Computed values

r²SCAN+rVV10 predicts that a (001)-oriented surface of Au2BaSiTe4 (I222) (top layer AuTe2, then BaSi) has a tensile surface stress averaged over directions of 0.8 N/m. r2SCAN predicts that a (100)-oriented surface of Ba5B4O10F2 (C2/c) (top layer half a plane of Ba, then O) has a tensile surface stress averaged over directions of 0.0 N/m. r2SCAN predicts that the (20-1) surface of La6SnO12 (P-1) (ending in O over 3 O) has a tensile surface stress averaged over directions of 0.4 N/m. r2SCAN predicts that a (210)-oriented surface of RuNbP (Pnma) (top layer P, then Nb) has a tensile surface stress averaged over directions of 2.9 N/m. r2SCAN predicts that the (01-12) surface of Fe3AlGe (R-3m) (ending in FeAl over 2 Fe) has a tensile surface stress averaged over directions of 0.2 N/m. r2SCAN gives the (010) surface of SrCa6Ag2 (C2/m) (ending in Ca (out of SrCa6Ag2) over SrCa5Ag2 (out of SrCa6Ag2) and SrCa6Ag2) a tensile surface stress averaged over directions of 0.3 N/m. r2SCAN gives a (112)-oriented surface of In2RhLa (Cmcm) (top layer In, then Rh) a tensile surface stress averaged over directions of 1.5 N/m. r²SCAN+rVV10 predicts that a (10-10)-oriented surface of wurtzite CdSe (top layer CdSe, then CdSe) has a tensile surface stress averaged over directions of 0.2 N/m. r2SCAN gives a (110)-oriented surface of CuTe2 (Pa-3) (top layer half a plane of Te, then CuTe, Te and CuTe) a tensile surface stress averaged over directions of 0.8 N/m. r2SCAN predicts that a (112)-oriented surface of PtAgF6 (P-1) (top layer F, then F and 4 F) has a tensile surface stress averaged over directions of 1.0 N/m. r2SCAN gives the (112) surface of LaPd2Ga2 (P4/nmm) (ending in PdGa over La2Pd2Ga2) a tensile surface stress averaged over directions of 0.7 N/m. r2SCAN predicts that the (0001) surface of Ba3V2O8 (R-3m) (ending in Ba over 3 O) has a tensile surface stress averaged over directions of 0.7 N/m. r2SCAN predicts that a (112)-oriented surface of CuAu-type InCuS2 (top layer S, then CuIn) has a tensile surface stress averaged over directions of 0.1 N/m. r²SCAN+rVV10 predicts that a (210)-oriented surface of SnGeO3 (P21/c) (top layer 2 O, then Sn2Ge2) has a tensile surface stress averaged over directions of 0.2 N/m. r²SCAN+rVV10 predicts that the (001) surface of K2NdP2S7 (P21/c) (ending in KS over P) (remark: 4f levels left out) has a tensile surface stress averaged over directions of 0.5 N/m. r2SCAN gives a (100)-oriented surface of Al4CoMn3 (P4/mmm) (top layer half a plane of Al, then Mn3Co) a tensile surface stress averaged over directions of 1.7 N/m.